Simulation summary

- c-boron nitride, H_{i}-Be_{B} associate, charge -1, spin 1/2, about C3v symmetry, nucleus: B with 4 N at 1.54 to 1.59 Å and 1 H at 1.62 Å, 1.62 Å from the atom with the most spin, mean of 3 alike: HSE (remark: this charge is never the stable one; in a test radical the isotropic part was over 25% off the all-electron value) isotropic ¹¹B hyperfine coupling a 1.01 MHz, axial ¹¹B hyperfine coupling b (A∥ = a + 2b) 2.52 MHz